The reaction [C3H4F3S]* + HfCl4 → Cl* + [C3H4F3S]HfCl3 at a full inhibitor layer of CF3C2H4SH (bound by CF3C2H4SH + OH* → C3H4SF3* + H2O; 3.3 per nm²) on amorphous HfO₂ with 6.7 OH per 100 Å² of surface (in-plane cell area 1.19 nm², pressure of the gas 10 Pa) was studied in transition-state theory on HSE06-D3(BJ)//r2SCAN+rVV10 (remark: not checked against measurements; from a constrained structure, not a true saddle; one patch of a glass that a learned potential made; the constraint may raise the top; the products lie above the transition state; with estimated vibrations), where its log10 of the first-order rate constant for reaction of the adsorbed species, in s⁻¹, at 250 °C equals 5.4.

The reaction O-[C4H12NSi]* + Mo(NMe2)4 → O-Mo(NMe2)3* + [C4H12NSi]NMe2 (Mo(NMe2)4 = tetrakis(dimethylamido)molybdenum) at a full inhibitor layer of bis(dimethylamino)dimethylsilane (bound by SiMe2(NMe2)2 + H* → SiC4H12N* + C2H7N; 2.1 per nm²) on amorphous SiO₂ with 4.1 OH per 100 Å² of surface (in-plane cell area 1.45 nm², pressure of the gas 10 Pa) was studied in transition-state theory on optB88-vdW//r2SCAN+rVV10 (remark: not checked against measurements; from a constrained structure, not a true saddle; one patch of a glass that a learned potential made; the slab has a lower form; with estimated vibrations), where its log10 of the first-order rate constant for reaction of the adsorbed species, in s⁻¹, at 250 °C equals -18.3.

Within transition-state theory on optB88-vdW//r2SCAN+rVV10, the reaction O-H* + HfCl4 → O-HfCl3* + HCl at a full inhibitor layer of butylphosphonic acid (bound by BuPO3H2 + OH* → PC4H10O3* + H2O; 5.4 per nm²), less one molecule per cell, on amorphous Al2O3 with 7.2 OH per nm² (1.11 nm² cell, gas at 10 Pa) (remark: not checked against measurements; from a constrained structure, not a true saddle; one patch of a glass that a learned potential made; the products lie above the transition state; the reference layer relaxed to a lower form; the slab has a lower form; the top may be a constrained point on the way into the layer; with estimated vibrations) is found to have a log10 of the first-order rate constant for reaction of the adsorbed species, in s⁻¹, at 250 °C of 5.3.

The reaction Ru(EtCp)2 → C14H17Ru* + H* (by C-H scission; Ru(EtCp)2 = bis(ethylcyclopentadienyl)ruthenium) at a full inhibitor layer of 1,2-ethanedithiol (bound by ethanedithiol → C2H5S2* + ½ H2; 6.1 per nm²) on bare Cu(111) (1.48 nm² cell, gas at 10 Pa) was studied in transition-state theory on optB88-vdW//r2SCAN+rVV10 (remark: not checked against measurements; a surface atom is drawn up, over an unknown barrier; from a constrained structure, not a true saddle; with estimated vibrations), where its log10 of the first-order rate constant for reaction of the adsorbed species, in s⁻¹, at 250 °C equals -10.3.

The reaction [C6H6N]* + SiH3(NSi2H6) → NSi2H6* + [C6H6N]SiH3 at a full inhibitor layer of aniline (bound by aniline → C6H6N* + ½ H2; 4.5 per nm²) on bare TiN(100) (1.78 nm² cell, gas at 10 Pa) was studied in transition-state theory on rev-vdW-DF2//r2SCAN+rVV10 (remark: not checked against measurements; a higher saddle may lie on the way; from a constrained structure, not a true saddle; its electronic state is in doubt; other bonds change too; the top may be a constrained point on the way into the layer; with estimated vibrations), where its log10 of the first-order rate constant for reaction of the adsorbed species, in s⁻¹, at 250 °C equals -19.6.

The reaction W(CO)6 → W(CO)5* + CO* at a full inhibitor layer of butanethiol (bound by BuSH → C4H9S* + ½ H2; 6.1 per nm²), less one molecule per cell, on bare (110) face of tungsten (in-plane cell area 1.48 nm², pressure of the gas 10 Pa) was studied in transition-state theory on optB88-vdW//r2SCAN+rVV10 (remark: not checked against measurements; a structure isn't fully relaxed; an upper limit; from a constrained structure, not a true saddle; the reference layer relaxed to a lower form; the top may be a constrained point on the way into the layer; the true top may be higher; with estimated vibrations), where its log10 of the first-order rate constant for reaction of the adsorbed species, in s⁻¹, at 250 °C equals -16.5.

Within transition-state theory on rev-vdW-DF2//r2SCAN+rVV10, the reaction Cu(dmap)2 → Cu(dmap)* + dmap* (Cu(dmap)2 = bis(1-dimethylamino-2-propoxo)copper) on bare Ru(0001) (1.57 nm² cell, gas at 10 Pa) (remark: this method missed its lab check on sticking probabilities; a higher saddle may lie on the way; the adsorbed molecule has a nearly broken bond; with estimated vibrations) is found to have a log10 of the first-order rate constant for reaction of the adsorbed species, in s⁻¹, at 250 °C of 1.8.